DFT (LDA) predicts that NaPbZrNbO6 (F-43m, no. 216) has a volume of 13.0 Å³ per atom.